Computed values

With r²SCAN+rVV10, we obtain for O6PbSn2Sr [P-6m2, hexagonal] (under 6 GPa pressure) a calculated energy gap of 3.2 eV.
Calculations on In2O5Zn2 [P6_3/mmc, hexagonal] with GGA-PBEsol yield a calculated energy gap of 0.7 eV. In experiments on In2O5Zn2 (phase not stated), the band gap is 2.8 eV (n-type conducting).
Calculations on LiGaO2 [P4/mmm] with MS2 yield a calculated energy gap of 1.0 eV. Experiment gives LiGaO2 (Pna21) a band gap of 5.2 eV.
With GGA-PBEsol, we obtain for Ba2TiSnO6 [P4/mmm] a calculated energy gap of 2.4 eV.
With PBE0@PBE, we obtain for cubic barium chloride a calculated energy gap of 7.5 eV.
Calculations on TaGe [Fm-3m] (on the lattice of HfGe) with GGA-PBE yield a calculated energy gap of 0.0 eV.
Calculations on RuNi [P4/mmm] (+3% uniaxial strain along [100], other dimensions held) with WC yield a calculated energy gap of 0.0 eV.
With GGA-PBE, we obtain for nordenskiöldine (B2CaO6Sn) (under 8 GPa pressure) a calculated energy gap of 4.2 eV.